| formula | space group | case | method | remark | result |
|---|---|---|---|---|---|
| gas-phase dissociative ionization e⁻ + CoMe(CO)2 → Co(CO)2⁺ + CH3 + 2 e⁻ | - | - | PBE0-D3(BJ)//ωB97X-D3(BJ) | not checked against measurements | 0 K thermochemical threshold energy 8.78 eV |
| otherwise clean mixed-dimer GaP(001)-(2×4) surface | - | reaction H2(g) + CH3* → H* + CH4(g) (exchange with a surface group; the molecule's H atom bonds to the surface group's C atom, and the rest of the molecule stays on the surface) at a surface Ga atom, adjacent P-H group, surface supercell of 2.36 nm² | r²SCAN+rVV10 | - | net Bader charge of the reacting Ga atom at the saddle point 0.57 e; net Bader charge of the reacting C atom at the saddle point -0.39 e |
| SiCl2OCH(CH3)2 adsorbed on Si/Ti-terminated C54-TiSi2(131) (axes a < b < c) | - | - | rev-vdW-DF2 | some starts fell apart, so it may be short-lived | q_Bader(ads) -0.76 e; adsorbate-induced work function change, one adsorbate per 1.11 nm² -0.12 eV; ω_max of the adsorbate (harmonic) 3023 cm-1 |
| the gas-phase ion-pair formation e⁻ + GaMe2(OEt) → GaMe2⁺ + OEt⁻ + e⁻ | - | - | r²SCAN-D4//ωB97X-D3(BJ) | not checked against measurements | 0 K thermochemical threshold energy 8.34 eV |
| zinc-blende SiC | - | carbon divacancy (V_C–V_C), 3C polytype, charge +1, spin 1/2, about Cs symmetry, nucleus: Si with 2 C at 2.02 Å and 3 Si at 2.38 to 2.63 Å, 2.63 Å from the atom with the most spin | DFT-HSE06 | - | net unpaired spin inside the atomic Voronoi polyhedron 0.099 electrons; l = 0 projected spin population in the atom's PAW sphere -0.011 electrons; N_p↑ − N_p↓ in the atom's PAW sphere 0.001 electrons; N_d↑ − N_d↓ in the atom's PAW sphere 0.029 electrons |
| Mg | I4/mmm | (111) surface orientation, [10-1] transport direction, no grain boundaries, purely diffuse surface scattering | r²SCAN + a Boltzmann size-effect model | in this method it relaxed into a higher symmetry; the lattice has imaginary phonons at 295 K in one or more functionals | film resistivity ρ at t = 5 nm, T = 295 K 10.2 uOhm cm; film resistivity ρ at t = 10 nm, T = 295 K 7.01 uOhm cm; film resistivity ρ at t = 20 nm, T = 295 K 5.21 uOhm cm |
| AlCl3 adsorbed on fluorinated β-Ga2O3(010), with 2.9 terminal F and 8.7 bridging F per nm² | - | coverage 0.73 per nm², intact | ωB97M-V//r²SCAN+rVV10 | not checked against measurements; the surface is metastable, as it has a lower form | E_ad referenced to 0.5 Al2Cl6 -1.79 eV |
| S atom loss from gas-phase MoSF4⁻ to give MoF4⁻ | - | - | ωB97M-V//ωB97X-D3(BJ) | not checked against measurements; unsure, as CCSD(T) disagrees | 0 K dissociation energy 4.31 eV |
| a-SiOCN (11 at.% H, Si40O40N18C10H14 supercell) | - | one Kr atom, most stable site in a single supercell, center 2.87 Å from the nearest unperturbed host atom, shortest guest–host distance d(Kr–H) = 2.81 Å | rev-vdW-DF2 on r²SCAN+rVV10 geometries | not checked against measurements; the glass is a bond-switching model | ΔE_sol (free gas → dissolved state, negative if exothermic) -0.35 eV |
| Sc-doped polar orthorhombic Hf0.5Zr0.5O2 (Pca2₁) with Sc on 18.8% of cation sites and charge-compensating vacancies on 4.69% of O sites | - | unstressed, disorder represented by a single Hf13Zr13Sc6O61 quasirandom cell | DFT-r2SCAN | not checked against measurements; the polar phase is strongly distorted; a more distorted form of the stress-free polar phase is lower | lattice parameter a 5.194 angstrom; b lattice parameter 5.064 angstrom; unit-cell parameter c 5.089 angstrom |
| WC | P-6m2 | freestanding 0.71 nm thick membrane with (0001) surface orientation, made, 5 atomic layers, W-terminated on both sides, T = 300 K, transport along [1-100] | PBEsol + non-self-consistent spin-orbit coupling on rescaled r²SCAN geometries | not checked against measurements | ballistic conductance per width G/W at -0.2 eV relative to the Fermi level 5.85 G₀/nm; ballistic conductance per width G/W at -0.1 eV relative to the Fermi level 6.05 G₀/nm; ballistic conductance per width G/W at +0.1 eV relative to the Fermi level 5.88 G₀/nm; ballistic conductance per width G/W at +0.2 eV relative to the Fermi level 5.38 G₀/nm |
| gas-phase dissociative electron attachment e⁻ + GeH2(PMe3) → GeH(PMe3) + H⁻ | - | - | CCSD(T)//ωB97X-D3(BJ) | not checked against measurements | 0 K thermochemical threshold energy 2.25 eV |
| SiCl4/m-ZrO2(001) (clean surface) | - | not dissociated, surface concentration 0.93E14 cm-2 | RPBE-D3//r²SCAN+rVV10 | not checked against measurements; the surface is metastable, as it has a lower form; at best metastable, as a reacted form is lower in r2SCAN+rVV10 | E_ad (negative values indicate attraction to the surface) -1.08 eV |
| silicon–carbon bond scission by the HF2⁻ ion in water for SiC or SiCO modeled as the cluster SiF3-CH2SiH3 | - | 3 extra explicit H2O, [etchant] = 1 M, associative pathway | PBE0-D3(BJ)/SMD//B3LYP-D4 | this method missed its lab check | maximum Gibbs energy rise from the reactants or any minimum to a later transition state at 25 °C 110.3 kJ mol⁻¹; log10 of the per-bond transition state theory rate in s⁻¹ at 25 °C in 1 M etchant -6.5 |
| an isolated pair of neutral Si and Cu atoms | - | lowest electronic state found, classical scattering by the repulsive part of the potential, by centre-of-mass energy | scalar-relativistic LDA | not checked against measurements | momentum-transport cross section for collisions at 100 eV 2.82 Å²; momentum-transport cross section for collisions at 300 eV 1.74 Å²; momentum-transport cross section for collisions at 1000 eV 0.874 Å²; momentum-transport cross section for collisions at 3000 eV 0.407 Å² |
| Mn–Tl pair (neutral atoms, isolated) | - | most stable electronic state found, E = 0 for the dissociated atoms | scalar-relativistic ωB97M-V | not checked against measurements | E_int at R = 0.7 Å 778.9 eV; E_int at R = 0.8 Å 458.4 eV; E_int at R = 0.9 Å 283.7 eV |